| Compound | Symmetry | Theory | Result |
|---|---|---|---|
| trigonal Pt3Sb2Ti3Zn | P3m1 | r²SCAN | bulk modulus (K) 146 GPa; shear modulus 53 GPa; E-modulus 142 GPa |
| Ti5Mn2N2 | I4/mmm | r²SCAN | enthalpy of formation -0.98 eV atom⁻¹ |
| SrCaGa4H4 | P-3m1 | r²SCAN | shear modulus 46 GPa; E-modulus 107 GPa |
| LuY5Pt4 | P4/mbm | r²SCAN | enthalpy of formation -1.12 eV atom⁻¹ |
| orthorhombic Be4F2O7Si2 | Imm2 | GGA-PBE | volume 11.3 A^3/atom |
| rhombohedral F2HNa | R-3m | HSE | net magnetization 0.00 μB/atom |
| PdSb2O6 | P42/mnm | r²SCAN | maximum local magnetic moment 1.27 Bohr magnetons; magnetisation μ0M 0.00 T; energy gain of the FM state over the most stable alternative spin configuration -41 meV per magnetic atom |
| orthorhombic AgAuCs2S2 | Pmma | r²SCAN+rVV10 | volume 32.1 A^3/atom |